Simulation summary

When the ligand transfer F* + GeCl4 → Cl* + GeFCl3, which hands Cl to a top Ga atom (originally bonded to 5 F) on fivefold site on the (01-12) surface of GaF3 (surface area of 2.01 nm² per cell) is calculated with rev-vdW-DF2//r²SCAN+rVV10 (remark: r2SCAN+rVV10 missed its lab check on barriers), the activation barrier relative to the adsorbed state is 0.28 eV, the energy of the transition state relative to the isolated reactants is -0.31 eV and the reverse activation barrier relative to the adsorbed products is 0.17 eV.

We ran rev-vdW-DF2//r²SCAN+rVV10 on the etch step *OH + *OH → *O + H2O(g) (H2O forming from OH and a neighbouring OH; once the site has reacted with 2 HF) on clean rutile-type SnO2(110) (simulation cell of 1.29 nm²) (remark: not checked against measurements; sensitive to the slab's thickness; the initial surface may have a lower form) and found that its kinetic barrier is 2.15 eV and its E_a,rev (from adsorbed products) is 0.82 eV.

When the etch step (*O)3SiF + HF(g) + H2O(g) → (*O)2SiF2 + *OH + H2O(g) (HF breaking the Si-O back bond, with H2O as the proton's relay; biaxially strained by -2%) on α-cristobalite SiO2(101) surface with 4.9 single silanols/nm² (simulation cell of 1.57 nm²) is calculated with RPBE//r²SCAN+rVV10 (remark: r2SCAN+rVV10 missed its lab check on barriers), the activation barrier relative to the adsorbed reactants is 1.72 eV, the E(TS) − E(separated reactants) is 1.01 eV and the E_a,rev (from adsorbed products) is 0.78 eV.

We ran HSE06-D3(BJ)//r²SCAN+rVV10 on the reaction O-H* + Sn(OMe)4 → O-Sn(OMe)3* + MeOH (first ligand exchange) on β-Ga2O3(010), hydroxylated, terminal OH 5.8 nm⁻², bridging OH 5.8 nm⁻² (A = 1.37 nm² per surface cell) (remark: r2SCAN+rVV10 missed its lab check on barriers; a higher saddle may lie on the way; other bonds change too) and found that its activation barrier relative to the adsorbed state is 1.47 eV.

When the reaction SiH3(NiPr2) → SiH3* + NiPr2* (dissociative adsorption) on bare (-111) surface of monoclinic ZrO2 (in-plane supercell area of 1.33 nm²) is calculated with r²SCAN+rVV10 (remark: this method missed its lab check on barriers; a barrierless path may exist), the energy barrier relative to the adsorbed reactants is 0.54 eV, the ΔE‡ relative to separated reactants is -0.80 eV, the E_a (reverse) is 0.67 eV and the effective barrier (largest climb from any state to a later one along the reaction path) is 0.54 eV.

When the ligand transfer F* + Sn(acac)2 → acac* + SnF(acac), which hands acac to a top In atom (originally bonded to 3 O and 3 F) on fluorinated bixbyite In2O3(111), with 3.4 F per nm² (1.78 nm² cell) is calculated with rev-vdW-DF2//r²SCAN+rVV10 (remark: r2SCAN+rVV10 missed its lab check on barriers; a higher saddle may lie on the way; a lower path may exist; the barrier may be largely the molecule's release from another site; the reagent may bind far more strongly at the surface's O), the activation barrier relative to the adsorbed state is 0.88 eV.

We ran RPBE//r²SCAN+rVV10 on the reaction NH3(g) + H* → NH2* + H2(g) (exchange with a surface group; the molecule's H atom bonds to the surface group's H atom, and the rest of the molecule stays on the surface) at a surface In atom on H-covered InN(0001) (H on three top atoms in four, 1.30 nm² cell) (remark: not checked against measurements; a higher saddle may lie on the way; the barrier may be largely the molecule's release from another site; the saddle covers only a later part of the step; the saddle may be that of another motion) and found that its activation barrier relative to the adsorbed state is 1.24 eV and its apparent activation energy (TS relative to the separated reactants) is 0.27 eV.

We ran HSE06-D3(BJ)//r²SCAN+rVV10 on the reaction O-H* + SiH2Cl2 → O-SiH2Cl* + HCl (first ligand exchange) on hydroxylated anatase TiO2(001) surface with a terminal OH density of 4.7 nm⁻² (A = 1.28 nm² per surface cell) (remark: r2SCAN+rVV10 missed its lab check on barriers; a more strongly bound state lies off this path; other bonds change too; the saddle covers only part of the step) and found that its activation barrier relative to the adsorbed state is 0.46 eV.